Relaxed structures from a DFT study of the aqueous cleavage of the Si-Si bond of Si(SiH3)3-SiH3 (a cluster model of silicon) by water (helped by NH3); 3 further explicit waters

They can include metastable forms and fragments. Learned potentials proposed many of the starting structures.

The reactants' complex (23 H, 1 N, 4 O and 5 Si atoms, singlet), relaxed in B3LYP-D4 in a continuum of water:
33
pbc="F F F"
Si 1.891 -1.822 0.725
Si -0.413 -2.021 0.338
Si -0.882 -4.201 -0.39
Si -1.585 -1.618 2.329
Si -1.095 -0.518 -1.327
O -1.225 3.869 -0.931
N 2.275 1.057 -2.361
O 0.4 2.06 1.851
O -2.257 2.459 1.322
O 1.391 2.888 -0.559
H 2.641 -1.881 -0.559
H 2.372 -2.918 1.606
H 2.194 -0.522 1.382
H -0.477 -5.193 0.64
H -0.146 -4.5 -1.647
H -2.338 -4.361 -0.651
H -1.307 -2.696 3.315
H -3.049 -1.585 2.068
H -1.182 -0.32 2.927
H -0.449 -0.867 -2.621
H -0.731 0.874 -0.976
H -2.57 -0.596 -1.502
H -1.682 3.4 -0.201
H -1.329 2.215 1.563
H 1.731 2.2 -1.224
H 3.141 1.363 -2.811
H 0.823 2.302 0.989
H 1.591 0.915 -3.108
H 2.465 0.134 -1.962
H 0.688 1.153 2.03
H -2.686 1.623 1.088
H -0.296 3.557 -0.86
H 2.095 3.549 -0.482

The products' complex (23 H, 1 N, 4 O and 5 Si atoms, singlet), relaxed in B3LYP-D4 in a continuum of water:
33
pbc="F F F"
Si 1.501 -3.379 -0.356
Si 1.008 -1.186 0.374
Si 1.09 -1.266 2.731
Si 2.841 0.128 -0.335
Si 0.381 3.253 0.744
O -0.42 -0.663 -0.19
N -0.92 0.832 -2.319
O -2.123 -2.439 -1.227
O -3.027 2.183 -0.942
O -2.278 0.605 1.16
H 1.549 -3.47 -1.843
H 0.484 -4.363 0.112
H 2.825 -3.827 0.162
H 2.402 -1.806 3.189
H 0.914 0.074 3.356
H 0.025 -2.153 3.281
H 2.767 0.412 -1.797
H 2.928 1.442 0.362
H 4.123 -0.588 -0.08
H 0.401 2.13 1.707
H 0.493 2.734 -0.639
H 1.524 4.159 1.017
H -2.814 1.662 -0.124
H -0.132 1.419 -2.61
H -0.631 0.198 -1.497
H -1.231 0.269 -3.115
H -1.7 1.436 -1.982
H -1.483 -1.802 -0.803
H -2.23 -3.151 -0.58
H -2.87 3.108 -0.701
H -0.888 4.01 0.885
H -1.55 0.091 0.691
H -2.958 -0.053 1.371

An intermediate (23 H, 1 N, 4 O and 5 Si atoms, singlet), relaxed in B3LYP-D4 in a continuum of water:
33
pbc="F F F"
Si 0.514 -2.303 -2.243
Si -0.734 -0.773 -0.982
Si -2.386 0.481 -2.067
Si -2.52 -2.653 -0.874
Si -0.754 -0.889 1.359
O 2.865 -0.128 0.257
N 0.017 2.88 0.44
O 1.554 2.94 2.789
O 0.577 0.588 -0.962
O 2.84 0.537 2.882
H 0.665 -3.593 -1.508
H 1.893 -1.86 -2.611
H -0.184 -2.617 -3.523
H -3.477 0.83 -1.111
H -3.017 -0.29 -3.177
H -1.914 1.773 -2.652
H -2.763 -3.43 -2.142
H -3.907 -2.204 -0.495
H -2.247 -3.744 0.129
H -0.05 -2.119 1.821
H -2.154 -0.98 1.863
H -0.119 0.26 2.068
H 2.831 0.236 1.936
H 2.982 -1.073 0.076
H 0.189 3.707 -0.141
H -0.973 2.869 0.709
H 0.241 2.003 -0.113
H 0.61 2.928 1.305
H 2.234 3.63 2.821
H 2.018 0.124 -0.207
H 0.844 0.88 -1.848
H 2.05 2.082 2.851
H 2.273 -0.093 3.351

An intermediate (23 H, 1 N, 4 O and 5 Si atoms, singlet), relaxed in B3LYP-D4 in a continuum of water:
33
pbc="F F F"
Si -0.313 2.545 2.612
Si 1.04 1.279 1.165
Si 2.413 -0.123 2.465
Si 2.418 2.729 -0.073
Si 0.571 -2.705 0.124
O 0.066 0.396 0.125
N -1.339 -1.6 -3.168
O -2.881 -2.148 -0.88
O -2.675 0.387 0.163
O -0.083 0.843 -2.565
H -1.171 3.496 1.853
H -1.203 1.663 3.416
H 0.539 3.331 3.546
H 3.398 -0.881 1.65
H 3.177 0.757 3.395
H 1.631 -1.082 3.288
H 1.609 3.681 -0.881
H 3.281 3.517 0.848
H 3.296 1.965 -1
H 0.939 -3.36 -1.199
H -0.685 -3.524 0.418
H 1.533 -3.449 1.032
H -0.616 -2.318 -3.283
H 0.259 -0.656 0.125
H -1.908 -1.562 -4.02
H -1.945 -1.842 -2.344
H -0.882 -0.669 -3.002
H -2.277 -2.687 -0.339
H -2.865 -1.255 -0.451
H -2.961 0.462 1.086
H -1.689 0.443 0.196
H -0.648 1.616 -2.717
H -0.03 0.753 -1.582
